DFT results

r²SCAN run on ZrFe6Sn6 (space group P6/mmm) finished: abs(m_spin) on Fe (SOC) = 2.71 Bohr magnetons
r²SCAN run on AgCrSnS4 (space group Imma, no. 74) finished: abs(m_spin) on Cr (SOC) = 2.76 Bohr magnetons
r²SCAN run on WPd6In (space group P4/mmm) finished: abs(m_spin) on W (SOC) = 0.00 Bohr magnetons, total spin moment M_spin with spin–orbit coupling (SOC) = 0.00 μB per formula unit
r2SCAN+rVV10 run on Tl3CrSb2Te6 (space group C2/m) finished: abs(m_spin) on Cr (SOC) = 3.22 Bohr magnetons, total spin moment M_spin with spin–orbit coupling (SOC) = 3.01 μB per formula unit
r2SCAN+rVV10 run on Fr2NpI6 (space group Fm-3m, no. 225) finished: abs(m_spin) on Np (SOC) = 2.99 Bohr magnetons
r²SCAN run on BiRuO4 (space group P21/c, no. 14) finished: abs(m_spin) on Ru (SOC) = 1.24 Bohr magnetons
r2SCAN+rVV10 run on OsBrCl3 (space group P21/c) finished: abs(m_spin) on Os (SOC) = 0.92 Bohr magnetons, abs(m_spin) on Br (SOC) = 0.16 Bohr magnetons
r²SCAN run on ZrHg (space group P4/mmm, no. 123) finished: abs(m_spin) on Zr (SOC) = 0.50 Bohr magnetons
r2SCAN+U+rVV10 run on Tl2CuI2F2 (space group P-1) finished: abs(m_spin) on Cu (SOC) = 0.60 Bohr magnetons
r2SCAN+rVV10 run on Fr2PuSe3 (space group C2/m) finished: abs(m_spin) on Pu (SOC) = 4.14 Bohr magnetons, abs(m_spin) on Se (SOC) = 0.13 Bohr magnetons, total spin moment M_spin with spin–orbit coupling (SOC) = 3.88 μB per formula unit
r2SCAN+U run on Ac3Ni2ScO9 (space group P-3m1, no. 164) finished: abs(m_spin) on Ni (SOC) = 1.15 Bohr magnetons, total spin moment M_spin with spin–orbit coupling (SOC) = 2.00 μB per formula unit
r2SCAN+rVV10 run on K2HgNpCl6 (space group R3, no. 146) finished: abs(m_spin) on Np (SOC) = 2.72 Bohr magnetons, total spin moment M_spin with spin–orbit coupling (SOC) = 2.87 μB per formula unit
r2SCAN+rVV10 run on Ra2NpS4 (space group Pbam, no. 55) finished: abs(m_spin) on Np (SOC) = 2.78 Bohr magnetons, total spin moment M_spin with spin–orbit coupling (SOC) = 2.87 μB per formula unit
r2SCAN+rVV10 run on K3TlCe3S8 (space group R-3m, no. 166) finished: abs(m_spin) on Ce (SOC) = 0.66 Bohr magnetons
r2SCAN+U run on FrPuF6 (space group R-3, no. 148) finished: abs(m_spin) on Pu (SOC) = 2.52 Bohr magnetons, total spin moment M_spin with spin–orbit coupling (SOC) = 2.85 μB per formula unit
r²SCAN run on CaAc2TcO6 (space group P21/c) finished: abs(m_spin) on Tc (SOC) = 1.71 Bohr magnetons